Computed values

Compound  Symmetry  Method  Result
tetragonal Al8ZnPt4Ni6Ti(1110) surface  P4/mmm, #123  RPBE  Ead of C using RPBE 2.70 eV
rhombohedral ordered Mg0.8Hg0.2S  R3m, #160  HSE06  atomic volume 23 Å³/atom
triclinic GaBiF8  P-1, #2  HSE06+D3  calculated smallest valence-to-conduction band separation at the same k-point 5.08 eV; calculated band gap with SOC 5.11 eV; calculated density 5.01 g/cc; formation energy with respect to competing phases 5 meV atom⁻¹
MoPt3  I4/mmm  r2SCAN  maximum local magnetic moment 0.43 Bohr magnetons; saturation magnetization 0.10 T; unsigned degree of spin polarisation at EF 1 %; E(lowest non-FM order) − E(FM) 6 meV per magnetic atom
Ag23SnTcSb7O32  C2  r2SCAN  atomic volume 14 Å³/atom
cubic ScY3S6  Ia-3, #206  r2SCAN  calculated band-gap energy 2.5 eV
Sc7PtSb3Te3  R3  r2SCAN  ΔHf -1.2 eV per atom
monoclinic CoEr3I3  P21/m, #11  r2SCAN+rVV10  atomic volume 30 Å³/atom
tetragonal PdNi6Si(112) surface  P4/mmm, #123  r2SCAN  surface energy σ 1.9 J/m2
monoclinic GaCuK2S3  C2/m, #12  r2SCANh  magnetic moment 0.0 μ_B/atom
trigonal Pt8Sb  P-3m1, #164  r2SCAN  atomic volume 16 Å³/atom
orthorhombic BeSiN2  Pmc21, #26  HSE06  electronic contribution to the dielectric constant 4.23; min ω_opt(Γ) 271 cm⁻¹; frequency of the highest optical mode at the Γ point (LO–TO splitting included) 1110 cm⁻¹